Computed values

Within RPBE, C15 HoPt2 is found to have a formation energy of -1.1 eV/atom.

Measurements on Ga2O3 (C2/m) find a formation enthalpy of -256 kcal/mol. Within optB86b-vdW, β-Ga2O3 [C2/m] is found to have a formation energy of -2.0 eV/atom.

monoclinic Cs2Hg3I8 [Cm] was studied in B3LYP (remark: it relaxed far from the starting structure), where its formation energy equals -0.8 eV/atom.

hexagonal K2ReH9 [P-62m] was studied in PBE+D3, where its formation energy equals -0.3 eV/atom.